DFT results

Task: estimate the hybrid DFT (HSE06) result for zinc metagermanate [Amm2] (uniaxial strain ∥ [010]: +2.4%).
Answer: computed band gap 3.35 eV

Q: What does DFT (LDA) give for Al₃As₂In₂Sb₃ [R3m] (-4.5% (0001) biaxial strain)?
A: The volume per atom is 26.3 Å3/atom.